1. ZrCo4Ni (space group F-43m): r²SCAN + SOC orbital magnetic moment of zirconium with spins along the a axis -0.013 μB, orbital magnetic moment of cobalt with spins along the a axis 0.075 μB, orbital magnetic moment of nickel with spins along the a axis 0.056 μB
2. MnV5O12 (space group C2): r²SCAN+U second-order elastic constant C46 -5.0 GPa
3. Mg2AgIn8 (space group P4/mmm): DFT-r2SCAN per-atom electron population of the occupied Ag(4d) states 9.7, centre of gravity of the occupied Ag 4d states with respect to the Fermi energy -5.52 eV, per-atom electron population of the occupied In(5s) states 1.3, centre of gravity of the occupied In 5s states with respect to the Fermi energy -5.07 eV, per-atom electron population of the occupied In(5p) states 2.1, centre of gravity of the occupied In 5p states with respect to the Fermi energy -3.40 eV
4. Mn2Co (space group I4/mmm): DFT-r2SCAN product of resistivity and electron mean free path along the least favourable axis 149 ×10⁻¹⁶ Ω m²
5. Na2Mg3Cl8 (space group R-3m): DFT-r2SCAN magnitude of e²qQ/h at the Mg site 1.63 MHz, highest zero-field quadrupole resonance frequency of the Mg nuclei 0.464 MHz
6. Li3Mg2ReO6 (space group C2/m): DFT-HSE06 calculated energy band gap 1.71 eV
7. Ba3PdAs (space group P2_1/c): r²SCAN+rVV10 average Bader volume of Ba 32.5 Å³, average Bader volume of Pd 39.6 Å³, average Bader volume of As 43.6 Å³
8. Y6BiAs2S3 (space group C2/m): DFT-r2SCAN CIELAB lightness L* 56, CIELAB a* -2, yellowness (b*) -8, CIELAB chroma C* 9
9. La6YIn2 (space group C2/m): DFT-r2SCAN ratio of absorption cross-section to particle volume for a small sphere suspended in water at wavelengths of 400 to 700 nm 16 μm²/μm³, ratio of absorption cross-section to particle volume for a small sphere suspended in water at wavelengths of 700 to 1350 nm 3.6 μm²/μm³
10. CaY3Bi4 (space group P2/c): r²SCAN+rVV10 V/N 31.7 Å^3/atom
11. TiTa2W (space group Fm-3m): DFT-r2SCAN E_f -0.02 eV per atom
12. C7H13CoN12 (space group P-1): r²SCAN+rVV10 per-atom electron population of the occupied Co(3d) states 7.4, occupied Co 3d band centre relative to the VBM -1.39 eV, per-atom electron population of the occupied C(2p) states 2.9, occupied C 2p band centre relative to the VBM -5.67 eV, per-atom electron population of the occupied N(2p) states 3.4, occupied N 2p band centre relative to the VBM -5.11 eV